Relaxed structures from a DFT study of the reaction SiH2Cl2* → SiHCl2* + H* on Si-terminated Mo3Si(110) precovered with 8.9 Cl per nm²

They can include metastable forms and reference structures, such as a clean host or a free molecule. Learned potentials proposed many of the starting structures, and made any amorphous part.

A slab (Cl12Mo48Si24), relaxed in rev-vdW-DF2 with the first 32 atoms held:
84
Lattice="11.9807 0 0 -3.9936 11.2955 0 0 0 27.5" pbc="T T F"
Si 5.99 0 6
Si 9.984 1.412 6
Si 1.997 2.824 6
Si 5.99 4.236 6
Si -1.997 5.648 6
Si 1.997 7.06 6
Si 5.99 8.472 6
Si -1.997 9.884 6
Mo 0.499 0.706 6.865
Mo 3.494 0.706 6.865
Mo -0.499 3.53 6.865
Mo 8.486 3.53 6.865
Mo 4.493 6.354 6.865
Mo 7.488 6.354 6.865
Mo 0.499 9.178 6.865
Mo 3.494 9.178 6.865
Mo 7.987 0.706 7.729
Mo 5.99 2.118 7.729
Mo 3.994 3.53 7.729
Mo 1.997 4.942 7.729
Mo 0 6.354 7.729
Mo -1.997 7.766 7.729
Mo 7.987 9.178 7.729
Mo 5.99 10.589 7.729
Mo 1.498 2.118 8.594
Mo 10.483 2.118 8.594
Mo 6.489 4.942 8.594
Mo 9.485 4.942 8.594
Mo 2.496 7.766 8.594
Mo 5.491 7.766 8.594
Mo -1.498 10.589 8.594
Mo 1.498 10.589 8.594
Si 4.019 1.423 9.436
Si 7.962 2.813 9.436
Si -0.007 4.25 9.403
Si 4 5.634 9.404
Si 8.012 7.071 9.436
Si -0.026 8.46 9.436
Si 3.986 9.898 9.403
Si -3.986 11.281 9.403
Mo 9.395 0.639 10.313
Mo 2.586 3.597 10.314
Mo 1.408 6.287 10.312
Mo 6.58 9.245 10.313
Mo 6.529 0.782 10.415
Mo 5.453 3.453 10.414
Mo -1.459 6.43 10.414
Mo -2.535 9.102 10.414
Mo -0.001 2.118 11.022
Mo 3.993 7.766 11.023
Mo 2.006 0.716 11.107
Mo 9.975 3.52 11.107
Mo 7.987 4.941 11.14
Mo 5.999 6.364 11.106
Mo 1.987 9.167 11.106
Mo 0 10.589 11.14
Mo 0.367 4.771 11.99
Mo 3.628 5.117 11.992
Mo 4.36 10.416 11.991
Mo 7.621 10.763 11.991
Mo 4.323 1.931 12.201
Mo 7.659 2.304 12.205
Mo 8.316 7.579 12.202
Mo -0.329 7.951 12.205
Si 10.024 1.432 12.634
Si 1.954 2.804 12.632
Si 2.035 7.081 12.634
Si 5.95 8.45 12.632
Si 6.028 4.369 12.82
Si 9.946 5.517 12.821
Si -1.959 10.016 12.821
Si 1.959 11.162 12.821
Cl 11 0.589 14.358
Cl 0.978 3.653 14.357
Cl 3.013 6.242 14.36
Cl 4.971 9.296 14.356
Cl 4.244 2.117 14.533
Cl 7.736 2.122 14.537
Cl -0.252 7.773 14.538
Cl 8.236 7.762 14.535
Cl 6.099 4.918 14.828
Cl 9.872 4.967 14.828
Cl -1.89 10.566 14.829
Cl 1.884 10.615 14.828
